First-principles data

Formula, Symmetry, System, Functional, Result, expt.
ordered Ba₀.₅Sr₀.₅Zr₀.₅Ti₀.₅O₃, Pmm2, -, LDA+U, mean electron effective mass 0.62 m_e, -
MgO, Fm-3m, "(110) surface, 4.5 Å film", DFT-PBEsol, surface energy 2.48 J/m2, MgO (Fm-3m): surface energy = 1.2 J/m² (experimental)
SnHgSe₃, P3m1, "atomically thin sheet, 2L", PBE+D3(BJ), cleavage energy 0.41 J/m2, -
ZnCdMgO₃, P-3m1, "neutral magnesium vacancy, supercell of 48 atoms", revTPSS, theoretical widest gap near the Fermi level 0.381 eV; theoretical gap between filled and empty levels 0.000 eV, -